Computed values

Within PBEsol, CaIn2CdCl6 in R3 (remark: doubtful) is found to have an electron band mass of 1.03 m0.

Ca2TeSO8 in P-4m2 was studied in HSE06, where its electron band mass equals 1.30 m0.

Within r2SCAN, Cd2Zn4S2TeSe3 in Cm is found to have an electron band mass of 0.13 m0.

Sr2ZrO2S2 in I4/mmm was studied in TASK, where its electron band mass equals 0.81 m0.

Within PBEsol, K2Cd2STeSe in Cm (+1.5% isotropic strain within the (001) plane) is found to have an electron band mass of 0.19 m0.

PbTiAs2O8 in C2/m (+4.5% isotropic strain within the (010) plane) was studied in r2SCAN, where its electron band mass equals 1.37 m0.

SbNS2Cl6 in Immm was studied in r²SCAN+D4 (remark: doubtful), where its electron band mass equals 2.38 m0.

Within rVV10, C5H3IN2O2 in P1 (external pressure of 4 GPa) (remark: doubtful) is found to have an electron band mass of 2.21 m0.

C18H4F4N4S4 in P-1 was studied in LDA (remark: doubtful), where its electron band mass equals 2.83 m0.

KHBr2 in I4/mcm ([001]–[100] shear strain: +1.5%) was studied in BEEF-vdW, where its electron band mass equals 0.38 m0.

InAl2As3 in Imm2 (-1% [001] uniaxial strain) was studied in LDA, where its electron band mass equals 0.08 m0.

AuInS2 in P42/m (+1% biaxial strain in the (001) plane, other dimensions held) was studied in MGGAC, where its electron band mass equals 1.44 m0.